DFT-PBEsol predicts that Ti2CrN3 (P-3m1, #164) (sheared by +4.5% between the [1-100] and [0001] axes) has an electronic DOS in a window of about ±0.2 eV centered on the Fermi energy of 0.476 states/eV per atom, an electron spin polarization in an energy window around EF of 12.91 %, a maximum local spin moment of 2.043 μ_B, an energy difference ΔE with respect to the unstrained lattice of 11.80 meV per atom and a σ_shear of 9.110 GPa.
DFT (LDA) predicts that FeNbSe4 (P2/m) (at 3 GPa) has an electronic DOS in a window of about ±0.2 eV centered on the Fermi energy of 0.584 states/eV per atom, an electron spin polarization in an energy window around EF of -42.55 % and a maximum local spin moment of 0.870 μ_B.